{"compound": "tetragonal Mg2CdZnO4", "space_group": "#121", "method": "r²SCAN", "elastic shear modulus [GPa]": 37.6, "Young's modulus (Y) [GPa]": 102, "Poisson's ratio": 0.36, "density [g cm⁻³]": 4.71, "inverse volume compressibility [GPa]": 125, "universal anisotropy index A^U": 2.3}